Calculated properties

* bare W(110), Cl atom (bonded to 3 W of the surface; one of 2 alike) of reacted AlCl3 (split into AlCl (on W) and 2 × Cl (on W)), coverage 0.88 per nm²: r²SCAN+rVV10 (remark: other products may be lower) length of the shortest bond from chlorine to surface tungsten 2.48 angstrom, longest Cl–W bond length to the surface 2.58 angstrom, height z (z = 0 at the top heavy atom of the adsorbate-free surface) 1.9 angstrom